{"compound": "gaseous Nb(tBu)F4⁻", "system": "doublet, anion of: (tert-butyl)tetrafluoroniobium", "method": "ωB97X-D3(BJ)", "Nb partial atomic charge (Hirshfeld) [e]": 0.75, "sum of Hirshfeld atomic charges over the CMe₃ group [e]": -0.35, "minimum Hirshfeld charge on a single F atom [e]": -0.38, "maximum Hirshfeld atomic charge q_max(F) [e]": -0.32, "integrated spin density on the Nb atom (Hirshfeld partitioning)": 0.83, "Hirshfeld spin population on the 1,1-dimethylethyl ligand": 0.04}
{"compound": "gaseous NbCl5(thf)⁺", "system": "doublet, cation of: pentachloro(tetrahydrofuran)niobium", "method": "ωB97X-D3(BJ)", "Nb partial atomic charge (Hirshfeld) [e]": 0.75, "minimum Hirshfeld charge on a single Cl atom [e]": -0.05, "maximum Hirshfeld atomic charge q_max(Cl) [e]": 0.02, "Hirshfeld charge of the coordinated thf [e]": 0.33, "integrated spin density on the Nb atom (Hirshfeld partitioning)": 0.00, "lowest Hirshfeld atomic spin density among the Cl atoms": 0.00}